Calculated properties

Formula & Case & Theory & Remark & Defect transition level (+1/-1) above E_V of In0.5Ga0.5As [eV] & E_C − E_t (+1/-1, In0.5Ga0.5As) [eV] & +1/-1 CTL referenced to the VBM of amorphous Al2O3 [eV] & Depth of the (+1/-1) defect level below the conduction band edge of amorphous Al2O3 [eV] \\
\hline
interstitial H near the interface of Al2O3 on cation-terminated In0.5Ga0.5As(001) & 0.4 Å into the amorphous Al2O3 from interface 1, the upper cation-terminated (001) face of In0.5Ga0.5As against Al2O3, bonded to 1 O at charge +1, bonded to 1 In at charge -1 & hybrid DFT (HSE06) & one site in one model; one charge is only metastable; includes a wider rearrangement of the stack; not converged with the cell's size; this method missed its lab check & 1.15 & -0.63 & 3.50 & 1.94 \\